Formula & Case & Theory & Wiberg index of the scissile Sn–O bond to the leaving group & IAO charge on the central Sn atom [e] & IAO atomic charge on the departing O atom [e] & WBI of the forming Sn–F bond \\
\hline
first transition state in the aqueous cleavage of the Sn-O bond of Sn(CH3)(OH)2-OSn(OH)2CH3 (a cluster model of a tin-oxo resist) by two HF & 3 further explicit waters, etchant at 1 mol/L, its parts already together, a path on which the metal first binds the new group; at this point: Sn-F forms and H transfer & ωB97M-V/SMD//B3LYP-D4 & 0.44 & 1.84 & -0.87 & 0.09 \\